According to r2SCAN, TaOs2B6 in Cmcm (spin-unpolarized) has a heat of formation of -0.37 eV per atom.
According to r2SCAN+U, CoFeGaO4 in Imma has an atomic volume of 10.5 Å3/atom.
According to PBE, CsMnPt2 in I-42d has a largest atomic magnetic moment of 3.21 μB, a magnetisation μ0M of 0.00 T, an absolute spin polarisation at the Fermi level of 0.0 % and a magnetic energy difference ΔE = E_other − EFM (lowest-energy other order) of -105 meV per magnetic atom.
According to r2SCAN+rVV10, NaTl4O2I in C2/c has a Young modulus of 18 GPa.
According to r2SCAN, Yb2Pt3 in R-3m has a net magnetization of 0.00 μ_B/atom.
According to PBE, Ta3Os in I4/mmm has a net magnetization of 0.00 μ_B/atom.
According to r2SCAN, Ca(O2)2 in C2 has an atomic volume of 15.0 Å3/atom.
At the r2SCANh level, hafnium(IV) oxide in I4_1/acd shows a theoretical energy band gap of 5.29 eV. In experiments on HfO2 (monoclinic, P21/c), the band gap is 5.7 eV.